Q: What does r²SCAN+rVV10 give for a single Cd atom on freestanding monolayer h-BN with a single B vacancy whose 3 rim atoms are exchanged for O (remark: not checked against measurements)?
A: The barrier to pass through the sheet from where it lands is 4.52 eV.

Task: estimate the r²SCAN+rVV10 result for one Ti atom on free-standing pristine monolayer 1H-WSe2, at 6% biaxial tension (remark: not checked against measurements; may not be converged; a trap on the path costs more to leave; the highest hop lies on one face, not in the crossing; assumes that the spin changes freely).
Answer: barrier to pass through the sheet from where it lands 0.51 eV

Task: estimate the HSE06+rVV10 on r²SCAN+rVV10 geometries result for single Pd atom on freestanding 1H-MoTe2 monolayer with an Te divacancy formed by removing the top and bottom Te atoms of one column (remark: not checked against measurements; leaving the opening costs more).
Answer: barrier to pass through the sheet from where it lands 0.93 eV

Q: What does HSE06+rVV10 on r²SCAN+rVV10 geometries give for single Ni atom on freestanding InSe monolayer with one Se vacancy in the top Se layer (remark: not checked against measurements; from below, a trap on the path costs more to leave)?
A: The barrier to pass through the sheet from where it lands (from above) is 0.87 eV and the barrier to pass through the sheet from where it lands (from below) is 0.50 eV.

Q: What does r²SCAN+rVV10 give for one K atom on free-standing monolayer h-BN with a single B vacancy whose 3 rim atoms are replaced by O (remark: not checked against measurements)?
A: The barrier to pass through the sheet from where it lands is 6.26 eV.

Q: What does rev-vdW-DF2 give for single Mn atom on freestanding 1H-TaS2 monolayer with an S divacancy formed by removing the top and bottom S atoms of one column (remark: not checked against measurements; assumes that the spin changes freely)?
A: The barrier to pass through the sheet from where it lands is 1.82 eV.

Q: What does RPBE on r²SCAN+rVV10 geometries give for a single Pt adatom on free-standing monolayer h-BN with one B monovacancy under 6% biaxial tensile strain (remark: not checked against measurements; leaving the opening costs more)?
A: The barrier to pass through the sheet from where it lands is 0.51 eV.

Task: estimate the HSE06+rVV10 on r²SCAN+rVV10 geometries result for a single Co adatom on suspended graphene with a Stone–Wales (55-77) defect (remark: not checked against measurements).
Answer: barrier to pass through the sheet from where it lands 3.29 eV

Task: estimate the rev-vdW-DF2 result for single Re atom on freestanding 1H-TaS2 monolayer with an S divacancy formed by removing the top and bottom S atoms of one column (remark: not checked against measurements).
Answer: barrier to pass through the sheet from where it lands 2.36 eV

Task: estimate the RPBE on r²SCAN+rVV10 geometries result for one rhenium atom on a suspended hexagonal BN single layer containing a double vacancy (remark: not checked against measurements; assumes that the spin changes freely; leaving the opening costs more).
Answer: barrier to pass through the sheet from where it lands 1.04 eV

Task: estimate the rev-vdW-DF2 on r²SCAN+rVV10 geometries result for one Ta atom on a free-standing pristine TiS2 monolayer with the octahedral 1T structure (remark: not checked against measurements; a trap on the path costs more to leave).
Answer: barrier to pass through the sheet from where it lands 0.77 eV

Task: estimate the rev-vdW-DF2 on r²SCAN+rVV10 geometries result for one Co atom on free-standing monolayer 1H-WSe2 with two Se vacancies, one in each face and as close as they can be (remark: not checked against measurements).
Answer: barrier to pass through the sheet from where it lands 1.29 eV

Task: estimate the r²SCAN+rVV10 on rev-vdW-DF2 geometries result for 1H-TaS2 monolayer, free-standing, with one top-side S point vacancy and one Sr atom (remark: not checked against measurements; noisy, as this method makes the sheet falsely magnetic).
Answer: barrier to pass through the sheet from where it lands (from above) 5.87 eV and barrier to pass through the sheet from where it lands (from below) 5.86 eV

Task: estimate the HSE06+rVV10 on r²SCAN+rVV10 geometries result for lone Ir adatom on a suspended 1H-MoS2 sheet, one layer thick, strained 4% in biaxial tension, with two nearest S vacancies on opposite surfaces (remark: not checked against measurements; leaving the opening costs more).
Answer: barrier to pass through the sheet from where it lands 0.55 eV

Q: What does RPBE on r²SCAN+rVV10 geometries give for one Hf atom on a free-standing pristine TiS2 monolayer with the octahedral 1T structure (remark: not checked against measurements; a trap on the path costs more to leave)?
A: The barrier to pass through the sheet from where it lands is 1.33 eV.

Task: estimate the RPBE on r²SCAN+rVV10 geometries result for a single Hf atom on freestanding monolayer h-BN with a single B vacancy whose 3 rim atoms are exchanged for O (remark: not checked against measurements).
Answer: barrier to pass through the sheet from where it lands 2.25 eV